Simulation summary

Within HSE06, Bi$_2$SSe$_2$(001) surface (space group Pnma) (slab thickness = 17.3 Å) is found to have a calculated lowest direct band-gap energy E$_{dir}$ of 1.782 eV.

CuZnCr4S8 (space group I-4m2) was studied in HSE06, where its density of states within about 0.4 eV of the Fermi energy equals 0.230 states/eV per atom, its spin polarization around the Fermi energy equals 67.04 % and its maximum atom-resolved spin moment equals 2.963 μB.

A substitutional As impurity at the O site (AsO) (site 7 of 8) in AgNb$_3$O$_8$ (space group Cm) (on 1 of 24 sublattice sites) was studied in HSE06 (remark: doubtful: it includes the strain energy of another functional's geometry), where its substitution energy E$_{sub}$ equals 7.01 eV.

A neutral Zn vacancy in ZnPVO5 (space group C2/c) (32-atom cell) was studied in HSE06, where its mean radial displacement of the defect's first coordination shell (positive outward) equals 0.172 Å and its displacement d$_{max}$ of the most displaced host atom equals 0.255 Å.

A neutral vanadium vacancy ($\mathrm{Vac_{V}}$) (13-fold site) in Ge$_2$PV$_6$ (space group P31m) (cell size N$_{atoms}$ = 27) was studied in HISS, where its density of states within about 0.4 eV of the Fermi energy equals 0.503 states/eV per atom.

Fe13CoIr2 (space group P4/mmm) was studied in PBEsol, where its density of states within about 0.4 eV of the Fermi energy equals 0.881 states/eV per atom, its spin polarization around the Fermi energy equals 8.58 %, its Hill shear modulus equals 96.90 GPa, its modulus of elasticity (Hill average) equals 251.0 GPa, its elastic stiffness c11 equals 293.5 GPa and its elastic stiffness c12 equals 165.4 GPa.

A (001) surface slab of Mo$_2$Pd$_3$ (~10 Å thick ({100} of the parent cubic lattice), outermost Pd replaced by Ni) was studied in LDA, where its WF equals 4.63 eV.

Fe$_4$Hf$_5$Nb(101) surface (space group P4/mmm) (slab thickness = 12.2 Å) was studied in HSE06, where its calculated band gap E$_g$ equals 0.00 eV.